Computed values

Crystal & Space group & Method & Shear modulus [GPa] & Young's modulus [GPa] \\
\hline
MnGaSn & P4/nmm & r²SCAN & 38 & 97 \\